At the optB88-vdW//rev-vdW-DF2 level, Al(CH3)F2 adsorbed on Mo(111) (remark: the same calculation in rev-vdW-DF2 missed its lab check on binding energies) shows a Gibbs adsorption energy within the harmonic approximation at 200 °C and 10 Pa of -1.56 eV, a Gibbs adsorption energy within the harmonic approximation at 300 °C and 10 Pa of -1.28 eV and a Gibbs adsorption energy within the harmonic approximation at 400 °C and 10 Pa of -1.00 eV. According to transition-state theory on rev-vdW-DF2//r²SCAN+rVV10 (no better than guessing on published processes), the initial uptake of bis(cyclopentadienyl)dimethylhafnium after the inhibitor bis(dimethylamino)dimethylsilane (100 Pa; a full layer wherever it stays) on W(110) (bare) against a-Si3N4 terminated by NH2 at 4.3 per nm² and NH at 4.3 per nm² (precursor partial pressure 10 Pa) (remark: this method missed its lab check on sticking probabilities; first steps on ideal surfaces, not a film's selectivity; one patch of a glass that a learned potential made; the limits are for a further step that takes 1 s or no time; the slab has a lower form; this approach missed its lab check on selectivity; uptake on W(110) is rough) has a minimum log10 ratio of the uptake rate on W(110) to that on Si3N4 at 150 °C of -20.3, a minimum log10 ratio of the uptake rate on W(110) to that on Si3N4 at 250 °C of -19.0, a minimum log10 ratio of the uptake rate on W(110) to that on Si3N4 at 350 °C of -18.1, an upper bound on log10 of the uptake-rate ratio, W(110) to Si3N4, at 150 °C of -14.4, an upper bound on log10 of the uptake-rate ratio, W(110) to Si3N4, at 250 °C of -11.8 and an upper bound on log10 of the uptake-rate ratio, W(110) to Si3N4, at 350 °C of -10.1. At the DD-PBE0 + transition-state theory with r²SCAN prefactors level, a V_O+2H complex in a-InGaO (In:Ga = 2:1) (site mean) (remark: a learned potential made the glass; not checked against measurements; in r2SCAN it would probably ionise first at most sites) shows a log10 rate constant (s⁻¹) at 100 °C for M–H → M′–H transfer over the lowest barrier, q = 0 of 0.8, a log10 rate constant (s⁻¹) at 250 °C for M–H → M′–H transfer over the lowest barrier, q = 0 of 4.3 and a log10 rate constant (s⁻¹) at 400 °C for M–H → M′–H transfer over the lowest barrier, q = 0 of 6.3. According to HISS + one-dimensional multiphonon theory with HSE06 coupling, B on Ga's site next to a vacancy of Ga in wurtzite GaN [P63mc] (net spin 1 μB at charge +2 and 0 μB at charge +1, in a metastable form at charge +1) (remark: the same atoms are lower as another defect; the spin is unsure; may be a broken-symmetry spin state; such values missed their lab check badly, and real capture can be far faster) has a σp(T = 300 K) for direct multiphonon capture of a hole at a defect of charge +1 of 2.6e-18 cm².